DFT results

| compound | space group | case | method | result |
|---|---|---|---|---|
| Pb2HfZrO6 | P4/mmm | - | PBEsol | softest optical mode frequency at q = 0 (negative if unstable) -127.6 1/cm |
| KScHf2O6 | Amm2 | at 5 GPa | PET-OMAD-S+D3(BJ) (machine-learned potential) | average volume per atom 12.9 Å³/atom |
| CuBiSeCl₂ | No. 63 | +2.4% (001) biaxial strain | rev-vdW-DF2 | average volume per atom 23.8 Å³/atom |
| W3GeSi5 | Cm | - | rev-vdW-DF2 | average volume per atom 13.9 Å³/atom |